DFT results

DFT-PBEsol gives InAl2GaAs3Sb (Cm) a bulk modulus of 61 GPa.

PET-OMat-S+D3(BJ) (machine-learned potential) gives Bi2Sb2SeTe5 (Pm) a bulk modulus of 33 GPa.

MACE-MPA-0 (machine-learned potential) predicts that Si2CSn (Pmn21) has a bulk modulus of 92 GPa.

PET-OMat-S+D3(BJ) (machine-learned potential) gives InBPSb (P3m1) a bulk modulus of 71 GPa.

DFT-PBE predicts that Al4Sb3As (P-43m) has a bulk modulus of 52 GPa.

PET-OMat-S (machine-learned potential) predicts that Ni2GeSi (P21/m) has a bulk modulus of 146 GPa.

DFT-PBEsol gives Sn2GeSi9 (P31m) a bulk modulus of 78 GPa.

MACE-MPA-0 (machine-learned potential) gives Mg5ZnGaAl3O12 (Cm) a bulk modulus of 152 GPa.

PET-OMAD-S (machine-learned potential) gives Pt2Pd2GeSi3 (Pm) a bulk modulus of 166 GPa.

DFT-PBEsol predicts that SnSiO4 (P21) has a bulk modulus of 25 GPa.

SevenNet-0 (machine-learned potential) gives YVRu2 (P4/mmm) a bulk modulus of 170 GPa.

DFT-PBE gives W (Im-3m) a bulk modulus of 305 GPa. When it is measured, the bulk modulus is 312 GPa.